DFT results

## the reaction IrCl* → Ir* + Cl* on Al/Ir-terminated IrAl(110) precovered with 6.8 Al(CH3) per nm², 1.02 nm² cell
harmonic transition-state theory on RPBE//rev-vdW-DF2 results
remark: only an estimate, as no saddle converged
log10 of the forward rate constant in s⁻¹ (200 °C): -8.2
log10 of the forward rate constant in s⁻¹ (300 °C): -4.4
log10 of the forward rate constant in s⁻¹ (400 °C): -1.7

## elementary step O3* → O2* + O* on EtCp-covered Ir(111) (1.2 EtCp nm⁻²), in-plane cell area 1.61 nm²
harmonic transition-state theory on r2SCAN+rVV10//rev-vdW-DF2 results
remark: the same calculation in rev-vdW-DF2 missed its lab check on clean surfaces' barriers; an adsorbed state may be short-lived; it may split as it lands; no saddle, as the path falls straight to the products
log10 of the forward rate constant in s⁻¹ (200 °C): 11.8
log10 of the forward rate constant in s⁻¹ (300 °C): 11.9
log10 of the forward rate constant in s⁻¹ (400 °C): 12.0

## reaction Rh(acac)(cod)* + H* → Rh(cod)* + Hacac* on Rh(211) precovered with 11.2 H per nm², 1.78 nm² cell, Hacac: acetylacetone (enol), acac: acetylacetonate, cod: 1,5-cyclooctadiene
harmonic transition-state theory on r2SCAN+rVV10//rev-vdW-DF2 results
remark: the same calculation in rev-vdW-DF2 missed its lab check on clean surfaces' barriers; the barrier may be too high, as the path starts above the reactants' lowest state; the barrier may be too low, as DFT didn't follow the whole path; DFT didn't follow the whole path; the slab's lower magnetic state isn't used; may be too fast, as any rise to the separated fragments isn't counted
log10 of the forward rate constant in s⁻¹ (200 °C, per site at unit coverages): -3.6
log10 of the forward rate constant in s⁻¹ (300 °C, per site at unit coverages): -0.7
log10 of the forward rate constant in s⁻¹ (400 °C, per site at unit coverages): 1.4

## reaction Ru(cymene)(chd)* → Ru(cymene)* + chd* on Ru(0001) precovered with 5.7 NH per nm², 1.59 nm² cell, chd: 1,3-cyclohexadiene, cymene: p-cymene
harmonic transition-state theory on RPBE//rev-vdW-DF2 results
remark: the barrier may be too high, as the path starts above the reactants' lowest state; may be too fast, as any rise to the separated fragments isn't counted; the reactant is unbound in this method, so this means little
log10 of the forward rate constant in s⁻¹ (200 °C): -22.4
log10 of the forward rate constant in s⁻¹ (300 °C): -16.3
log10 of the forward rate constant in s⁻¹ (400 °C): -12.0

## the reaction SiH3F* → SiH2F* + H* on Si-terminated ZrSi2(021) (axes c < a < b)
harmonic transition-state theory on optB88-vdW//rev-vdW-DF2 results
remark: the same calculation in rev-vdW-DF2 missed its lab check on barriers; the barrier may be too low, as DFT didn't follow the whole path
log10 of the forward rate constant in s⁻¹ (200 °C): 9.7
log10 of the forward rate constant in s⁻¹ (300 °C): 10.2
log10 of the forward rate constant in s⁻¹ (400 °C): 10.6
log10 of the backward rate constant in s⁻¹ (300 °C, per site at unit coverages): 1.3
log10 of the reaction probability per collision from the gas (300 °C): -1.5

## reaction Ni(tmeda)Cl2* → Ni(tmeda)Cl* + Cl* on Ni/Si-terminated NiSi(111) precovered with 2.6 N(CH3)2 per nm², 1.54 nm² cell, tmeda: tetramethylethylenediamine
harmonic transition-state theory on rev-vdW-DF2 results
remark: this method missed its lab check on clean surfaces' barriers; an adsorbed state may be short-lived; the barrier may be too high, as the path starts above the reactants' lowest state; may be too fast, as any rise to the separated fragments isn't counted
log10 of the forward rate constant in s⁻¹ (200 °C): 6.6
log10 of the forward rate constant in s⁻¹ (300 °C): 7.6
log10 of the forward rate constant in s⁻¹ (400 °C): 8.4

## reaction NiCp(NO)* → Ni(cyclo[CCHCHCHCH])(NO)* + H* on Al-terminated Ni2Al3(10-11)
harmonic transition-state theory on rev-vdW-DF2 results
remark: this method missed its lab check on barriers; it probably has a faster way to split; only an estimate, as no saddle converged; further bonds break past the saddle
log10 of the forward rate constant in s⁻¹ (200 °C): 11.0
log10 of the forward rate constant in s⁻¹ (300 °C): 11.5
log10 of the forward rate constant in s⁻¹ (400 °C): 11.8
log10 of the backward rate constant in s⁻¹ (300 °C, per site at unit coverages): 10.0
log10 of the reaction probability per collision from the gas (300 °C): 0.0

## elementary step SiHI2* → SiHI* + I* at the Co/Si-terminated (110) surface of CoSi2
harmonic transition-state theory on RPBE//rev-vdW-DF2 results
log10 of the forward rate constant in s⁻¹ (200 °C): 11.2
log10 of the forward rate constant in s⁻¹ (300 °C): 11.4
log10 of the forward rate constant in s⁻¹ (400 °C): 11.6
log10 of the backward rate constant in s⁻¹ (300 °C, per site at unit coverages): 10.0

## elementary step Co(CO)(NO)* → Co(NO)* + CO* on CoAl(110) (Al/Co termination) precovered with 11.0 O per nm², in-plane cell area 0.91 nm²
harmonic transition-state theory on RPBE//rev-vdW-DF2 results
remark: the surface itself rearranges; the program warned about an electronic state
log10 of the forward rate constant in s⁻¹ (200 °C): 10.0
log10 of the forward rate constant in s⁻¹ (300 °C): 10.6
log10 of the forward rate constant in s⁻¹ (400 °C): 11.1

## reaction MoO2(acac)2* + H* → MoO2(acac)* + Hacac* on Mo(111), Hacac: acetylacetone (enol), acac: acetylacetonate
harmonic transition-state theory on rev-vdW-DF2 results
remark: this method missed its lab check on barriers; probably too high; only an estimate, as no saddle converged
log10 of the forward rate constant in s⁻¹ (200 °C, per site at unit coverages): 4.2
log10 of the forward rate constant in s⁻¹ (300 °C, per site at unit coverages): 6.1
log10 of the forward rate constant in s⁻¹ (400 °C, per site at unit coverages): 7.5
log10 of the backward rate constant in s⁻¹ (300 °C, per site at unit coverages): 6.1

## Ta(CH3)3Cl2* → Ta(CH3)2Cl2* + CH3* on Al3Ta(110) with Al termination and a C2H5 precoverage of 5.0 per nm², in-plane cell area 1.4 nm²
harmonic transition-state theory on rev-vdW-DF2 results
remark: this method missed its lab check on clean surfaces' barriers; the barrier may be too high, as the path starts above the reactants' lowest state; a lower path may have been missed; may be too fast, as any rise to the separated fragments isn't counted; DFT didn't follow the whole path
log10 of the forward rate constant in s⁻¹ (200 °C): -4.5
log10 of the forward rate constant in s⁻¹ (300 °C): -1.6
log10 of the forward rate constant in s⁻¹ (400 °C): 0.4
log10 of the reaction probability per collision from the gas (300 °C, if the layer doesn't block it): -15.5

## Hf(HCl)NCl3* → HfNCl3* + HCl* on Hf/N-terminated HfN(100)
harmonic transition-state theory on rev-vdW-DF2 results
remark: this method missed its lab check on barriers; freeing the products takes more than this barrier; only an estimate, as no saddle converged; a reactant or product has no intact minimum
log10 of the forward rate constant in s⁻¹ (200 °C): 9.3
log10 of the forward rate constant in s⁻¹ (300 °C): 9.8
log10 of the forward rate constant in s⁻¹ (400 °C): 10.2

## elementary step MoF5(ads) + SiCl3(ads) → MoF4(ads) + SiCl3F(ads) on Mo/Si-terminated tetragonal MoSi2(110)
harmonic transition-state theory on RPBE//rev-vdW-DF2 results
log10 of the forward rate constant in s⁻¹ (200 °C, per site at unit coverages): 6.3
log10 of the forward rate constant in s⁻¹ (300 °C, per site at unit coverages): 7.6
log10 of the forward rate constant in s⁻¹ (400 °C, per site at unit coverages): 8.4
log10 of the backward rate constant in s⁻¹ (300 °C, per site at unit coverages): -0.3

## the reaction Rh(CH2CHCH2)(CO)2* → Rh(CH2CHCH)(CO)2* + H* on Al/Rh-terminated RhAl(110) precovered with 15.8 Rh per nm², 1.01 nm² cell
harmonic transition-state theory on rev-vdW-DF2 results
remark: this method missed its lab check on clean surfaces' barriers; it may split as it lands; may be too fast, as any rise to the separated fragments isn't counted
log10 of the forward rate constant in s⁻¹ (200 °C): 12.0
log10 of the forward rate constant in s⁻¹ (300 °C): 12.1
log10 of the forward rate constant in s⁻¹ (400 °C): 12.2

## the reaction AlH3Cl* → AlH3* + Cl* on Al-terminated NiAl(100)
harmonic transition-state theory on rev-vdW-DF2 results
remark: this method missed its lab check on barriers
log10 of the forward rate constant in s⁻¹ (200 °C): 9.6
log10 of the forward rate constant in s⁻¹ (300 °C): 10.1
log10 of the forward rate constant in s⁻¹ (400 °C): 10.5
log10 of the backward rate constant in s⁻¹ (300 °C, per site at unit coverages): 8.9

## reaction CO* → C* + O* on Ni-terminated δ-Ni2Si(100) (axes b < a < c) precovered with 5.7 CO per nm², in-plane cell area 1.05 nm²
harmonic transition-state theory on rev-vdW-DF2 results
remark: this method missed its lab check on clean surfaces' barriers
log10 of the forward rate constant in s⁻¹ (200 °C): -10.3
log10 of the forward rate constant in s⁻¹ (300 °C): -6.5
log10 of the forward rate constant in s⁻¹ (400 °C): -3.8
log10 of the backward rate constant in s⁻¹ (300 °C, per site at unit coverages): 7.4
log10 of the reaction probability per collision from the gas (300 °C, if the layer doesn't block it): -9.7

## step Al(CH3)3Cl* → Al(CH3)2Cl* + CH3* on the θ phase of CuAl2, (101) facet, Al/Cu-terminated
harmonic transition-state theory on r2SCAN+rVV10//rev-vdW-DF2 results
remark: the same calculation in rev-vdW-DF2 missed its lab check on barriers
log10 of the forward rate constant in s⁻¹ (200 °C): 10.7
log10 of the forward rate constant in s⁻¹ (300 °C): 11.1
log10 of the forward rate constant in s⁻¹ (400 °C): 11.3
log10 of the backward rate constant in s⁻¹ (300 °C, per site at unit coverages): 2.7

## reaction Ti(CH3CH(CH2)O)(CH3CH(CH3)O)3* → Ti(CH3CH(CH3)O)3* + CH3CH(CH2)O* on Si/Ti-terminated Ti5Si3(0001)
harmonic transition-state theory on optB88-vdW//rev-vdW-DF2 results
remark: the same calculation in rev-vdW-DF2 missed its lab check on barriers; the program warned about an electronic state; the barrier may be too low, as DFT didn't follow the whole path
log10 of the forward rate constant in s⁻¹ (200 °C): 9.5
log10 of the forward rate constant in s⁻¹ (300 °C): 10.2
log10 of the forward rate constant in s⁻¹ (400 °C): 10.6
log10 of the backward rate constant in s⁻¹ (300 °C, per site at unit coverages): 1.6

## loss of one H atom from adsorbed CH2NH2 to the Pt(111) surface, leaving CH2NH* and H*
harmonic transition-state theory on optB88-vdW//rev-vdW-DF2 results
remark: the same calculation in rev-vdW-DF2 missed its lab check on barriers
log10 of the forward rate constant in s⁻¹ (200 °C): 1.2
log10 of the forward rate constant in s⁻¹ (300 °C): 3.3
log10 of the forward rate constant in s⁻¹ (400 °C): 4.8
log10 of the backward rate constant in s⁻¹ (300 °C, per site at unit coverages): 6.2

## reaction Pt(CH3)2(CO)2* → Pt(CH3)(CO)2* + CH3* on Si-terminated PtSi(011) (axes b < a < c) precovered with 2.5 H per nm², in-plane cell area 1.58 nm²
harmonic transition-state theory on rev-vdW-DF2 results
remark: this method missed its lab check on clean surfaces' barriers; it may split as it lands; may be too fast, as any rise to the separated fragments isn't counted
log10 of the forward rate constant in s⁻¹ (200 °C): 10.6
log10 of the forward rate constant in s⁻¹ (300 °C): 10.8
log10 of the forward rate constant in s⁻¹ (400 °C): 11.0

## decomposition of Ti(CH3)Cl3* into Ti(CH3)Cl2* and Cl* over Si-terminated C54 TiSi2(111) with N(CH3)2 preadsorbed at 3.7 × 10¹⁴ cm⁻², in-plane cell area 1.36 nm²
harmonic transition-state theory on RPBE//rev-vdW-DF2 results
remark: the barrier may be far too high, as the path may not begin at the reactant's lowest pose; the saddle has no imaginary mode on a rigid slab; the surface itself rearranges; the layer rearranges into a higher form than its reference, and a lower one may exist; may be too fast, as any rise to the separated fragments isn't counted
log10 of the forward rate constant in s⁻¹ (200 °C): -24.8
log10 of the forward rate constant in s⁻¹ (300 °C): -18.6
log10 of the forward rate constant in s⁻¹ (400 °C): -14.3
log10 of the reaction probability per collision from the gas (300 °C, if the layer doesn't block it): -35.5

## cleavage of Si2Cl6* into SiCl2SiCl3* and Cl* on CoSi(100) with Co/Si termination and 1.9 preadsorbed EtCp per nm², in-plane cell area 1.56 nm²
harmonic transition-state theory on rev-vdW-DF2 results
remark: this method missed its lab check on clean surfaces' barriers; may be too fast, as any rise to the separated fragments isn't counted
log10 of the forward rate constant in s⁻¹ (200 °C): 11.8
log10 of the forward rate constant in s⁻¹ (300 °C): 11.9
log10 of the forward rate constant in s⁻¹ (400 °C): 12.1
log10 of the reaction probability per collision from the gas (300 °C, if the layer doesn't block it): 0.0

## reaction Al(EtCp)(CH3)2* → Al(CH3)2* + (EtCp)* on Al-terminated RuAl(100)
harmonic transition-state theory on rev-vdW-DF2 results
remark: this method missed its lab check on barriers; an adsorbate's ring lies on the surface, and has nearly left its metal
log10 of the forward rate constant in s⁻¹ (200 °C): 7.7
log10 of the forward rate constant in s⁻¹ (300 °C): 8.5
log10 of the forward rate constant in s⁻¹ (400 °C): 9.0

## H2* + F* ⟶ HF* + H* over the Si termination of HfSi(210) (axes b < c < a)
harmonic transition-state theory on optB88-vdW//rev-vdW-DF2 results
remark: the same calculation in rev-vdW-DF2 missed its lab check on barriers
log10 of the forward rate constant in s⁻¹ (200 °C, per site at unit coverages): -5.5
log10 of the forward rate constant in s⁻¹ (300 °C, per site at unit coverages): -2.4
log10 of the forward rate constant in s⁻¹ (400 °C, per site at unit coverages): -0.3
log10 of the backward rate constant in s⁻¹ (300 °C, per site at unit coverages): 10.2

## reaction Al(CH3)Br* → AlBr* + CH3* on Al-terminated D0₂₃-ZrAl3(110)
harmonic transition-state theory on optB88-vdW//rev-vdW-DF2 results
remark: the same calculation in rev-vdW-DF2 missed its lab check on barriers
log10 of the forward rate constant in s⁻¹ (200 °C): 7.6
log10 of the forward rate constant in s⁻¹ (300 °C): 8.4
log10 of the forward rate constant in s⁻¹ (400 °C): 9.0
log10 of the backward rate constant in s⁻¹ (300 °C, per site at unit coverages): 11.9

## surface reaction TiBr4* + H* ⟶ TiBr3* + HBr* over Al-terminated Al3Ti(110) with 17.1 nm⁻² of preadsorbed H, in-plane cell area 1.4 nm²
harmonic transition-state theory on RPBE//rev-vdW-DF2 results
remark: the barrier may be too high, as the path starts above the reactants' lowest state; the layer rearranges into a higher form than its reference, and a lower one may exist; the search may have missed a lower arrangement of the layer; may be too fast, as any rise to the separated fragments isn't counted
log10 of the forward rate constant in s⁻¹ (200 °C, per site at unit coverages): -14.5
log10 of the forward rate constant in s⁻¹ (300 °C, per site at unit coverages): -9.5
log10 of the forward rate constant in s⁻¹ (400 °C, per site at unit coverages): -5.9

## reaction ScHCp2* → ScCp2* + H* on Al/Sc-terminated Al3Sc(111)
harmonic transition-state theory on rev-vdW-DF2 results
remark: this method missed its lab check on barriers; an adsorbate's ring lies on the surface, and has nearly left its metal
log10 of the forward rate constant in s⁻¹ (200 °C): 11.6
log10 of the forward rate constant in s⁻¹ (300 °C): 11.9
log10 of the forward rate constant in s⁻¹ (400 °C): 12.1

## H loss from SiH2Cl2* to give SiHCl2* and H* on the Si-terminated (10-12) facet of TaSi2 already carrying 11.8 Si adatoms per nm², in-plane cell area 1.53 nm²
harmonic transition-state theory on r2SCAN+rVV10//rev-vdW-DF2 results
remark: the same calculation in rev-vdW-DF2 missed its lab check on clean surfaces' barriers
log10 of the forward rate constant in s⁻¹ (200 °C): 4.6
log10 of the forward rate constant in s⁻¹ (300 °C): 5.9
log10 of the forward rate constant in s⁻¹ (400 °C): 6.9
log10 of the backward rate constant in s⁻¹ (300 °C, per site at unit coverages): -4.0
log10 of the reaction probability per collision from the gas (300 °C): -6.0

## the reaction SiICH3* → CH3* + SiI* on Si-terminated Mo5Si3(110)
harmonic transition-state theory on RPBE//rev-vdW-DF2 results
log10 of the forward rate constant in s⁻¹ (200 °C): -4.2
log10 of the forward rate constant in s⁻¹ (300 °C): -1.3
log10 of the forward rate constant in s⁻¹ (400 °C): 0.8
log10 of the backward rate constant in s⁻¹ (300 °C, per site at unit coverages): 2.2